Computed values

- Ba₂Au₆ZnBi (space group #12): r²SCAN Zn quadrupolar coupling constant CQ (absolute value) 20.4 MHz, highest nuclear quadrupole resonance frequency of zinc 5.60 MHz, Vzz(Bi) 69.8 ×10²¹ V/m², η of the EFG at Bi 0.91, Bi quadrupolar coupling constant CQ (absolute value) 712 MHz, highest nuclear quadrupole resonance frequency of bismuth 110 MHz
- Cs₂CaMgAs₂ (space group #115): r2SCAN+rVV10 Ca quadrupolar coupling constant CQ (absolute value) 1.60 MHz, highest nuclear quadrupole resonance frequency of calcium 0.344 MHz, Vzz(Mg) 1.01 ×10²¹ V/m², η of the EFG at Mg 0.00, Mg quadrupolar coupling constant CQ (absolute value) 4.87 MHz, highest nuclear quadrupole resonance frequency of magnesium 1.46 MHz
- La₂NS (space group #166): r²SCAN N quadrupolar coupling constant CQ (absolute value) 0.145 MHz, highest nuclear quadrupole resonance frequency of nitrogen 0.109 MHz, Vzz(S) 0.69 ×10²¹ V/m², η of the EFG at S 0.00, S quadrupolar coupling constant CQ (absolute value) 1.16 MHz, highest nuclear quadrupole resonance frequency of sulfur 0.578 MHz
- Ti2Rh5ZnB2 (space group P4/mbm): r²SCAN Zn quadrupolar coupling constant CQ (absolute value) 4.46 MHz, highest nuclear quadrupole resonance frequency of zinc 1.34 MHz, Vzz(B) -0.37 ×10²¹ V/m², η of the EFG at B 0.97, B quadrupolar coupling constant CQ (absolute value) 0.364 MHz, highest nuclear quadrupole resonance frequency of boron 0.208 MHz
- L12 Ti₃Al: r²SCAN Al quadrupolar coupling constant CQ (absolute value) 0.455 MHz, highest nuclear quadrupole resonance frequency of aluminum 0.136 MHz
- RbCaScBr₆ (space group #163): r2SCAN+rVV10 Ca quadrupolar coupling constant CQ (absolute value) 0.430 MHz, highest nuclear quadrupole resonance frequency of calcium 0.092 MHz, Vzz(Sc) -0.41 ×10²¹ V/m², η of the EFG at Sc 0.00, Sc quadrupolar coupling constant CQ (absolute value) 2.19 MHz, highest nuclear quadrupole resonance frequency of scandium 0.468 MHz
- C₈H₆Br₂Cl₂CuN₄ (space group #14): r2SCAN+rVV10 Br quadrupolar coupling constant CQ (absolute value) 195 MHz, highest nuclear quadrupole resonance frequency of bromine 99.8 MHz, Vzz(Cl) 35.2 ×10²¹ V/m², η of the EFG at Cl 0.16, Cl quadrupolar coupling constant CQ (absolute value) 69.4 MHz, highest nuclear quadrupole resonance frequency of chlorine 34.9 MHz
- Ca2MnRh4P3 (space group P-4m2): r²SCAN Mn quadrupolar coupling constant CQ (absolute value) 12.3 MHz, highest nuclear quadrupole resonance frequency of manganese 3.68 MHz
- MgZnSn (space group #186): r²SCAN Zn quadrupolar coupling constant CQ (absolute value) 5.09 MHz, highest nuclear quadrupole resonance frequency of zinc 1.53 MHz, Vzz(Sn) 4.20 ×10²¹ V/m², η of the EFG at Sn 0.00
- Ti₂NbP₂ (space group #127): r²SCAN Nb quadrupolar coupling constant CQ (absolute value) 32.8 MHz, highest nuclear quadrupole resonance frequency of niobium 5.47 MHz, Vzz(P) 4.02 ×10²¹ V/m², η of the EFG at P 0.42
- MnPd₂Cu₅ (space group #55): r²SCAN Pd quadrupolar coupling constant CQ (absolute value) 21.3 MHz, highest nuclear quadrupole resonance frequency of palladium 6.39 MHz
- Ir2CrAl (space group I4/mmm): r²SCAN Al quadrupolar coupling constant CQ (absolute value) 0.504 MHz, highest nuclear quadrupole resonance frequency of aluminum 0.145 MHz